Computed values

At the HSE06+D3(BJ)//r2SCAN+rVV10 level, the In_n cluster (n = 2) on a clean wurtzite ZnO(10-10) slab (adsorbed without reacting with the surface) (remark: the same calculation in r2SCAN+rVV10 missed its lab check; the program warned about an electronic state; the heaped form may be barely stable, or a saddle) shows an energy of the heaped or upright form less the flat-lying form of 1.36 eV.

According to r2SCAN+rVV10, Mn_5/θ-TaN(0001):NH (1 ML, on the next N sites) (adsorbed without reacting with the surface) (remark: this method missed its lab check; rests on an intact structure that is metastable against reacting with the surface; the program warned about an electronic state; the slab's magnetism may be an artefact; an idealized termination; the flat form isn't level) has an energy of the heaped or upright form less the flat-lying form of 1.52 eV.

According to RPBE, adsorbed Pd cluster of size n = 4 on Rh(111) (adsorbed without reacting with the surface) (remark: the same calculation in r2SCAN+rVV10 missed its lab check; a larger cell may hold a lower, longer shape) has an energy of the heaped or upright form less the flat-lying form of 1.02 eV.

According to HSE06+D3(BJ)//r2SCAN+rVV10, a 2-atom Mn cluster on the bare GaAs(110) surface (adsorbed without reacting with the surface) (remark: the same calculation in r2SCAN+rVV10 missed its lab check; an atom lies within the surface; the heaped form may be barely stable, or a saddle) has an energy of the heaped or upright form less the flat-lying form of -0.11 eV.